DFT results

Crystal & Case & Method & Remark & Oxygen-17 quadrupolar coupling C_Q [MHz] \\
\hline
a-InGaZnO$_4$ cooled at a rate of 270 × 10¹² K/s & O atom (bonded to 1 In, 1 Ga and 1 Zn at 1.81 to 2.08 Å), pristine, quenched model 6 & HSE06 on r2SCAN geometries & such values missed their lab check; a learned potential made the glass & 5.16 \\